DFT results

formula & symmetry & system & theory & result \\
\hline
Rb$_{3}$As$_{2}$ & C2/c & - & r2SCAN+SOC & D(E) averaged from about 0.4 eV below to about 0.4 eV above E$_{F}$ 0.837 states/eV per atom \\
Zr$_{2}$PdNi$_{3}$In$_{2}$ & P$\bar{4}$m2 & titanium replacing zirconium (TiZr), 1 in every 8 substituted & PET-MAD-S 1.6 (machine-learned potential) & substitutional energy 0.40 eV \\